Calculated properties

gas-phase ion-pair formation e⁻ + Hthd → thd⁺ (rearranged) + H⁻ + e⁻, parent molecule: 2,2,6,6-tetramethyl-3,5-heptanedione (enol), thd: the neutral radical of the 2,2,6,6-tetramethyl-3,5-heptanedionato ligand by B2GP-PLYP-D3(BJ)//ωB97X-D3(BJ) (remark: not checked against measurements) → thermodynamic threshold energy at 0 K 9.61 eV
the gas-phase dissociative electron attachment e⁻ + SiH2(OEt)2 → SiH(OEt)2⁻ + H by CCSD(T)//ωB97X-D3(BJ) (remark: not checked against measurements) → thermodynamic threshold energy at 0 K 2.72 eV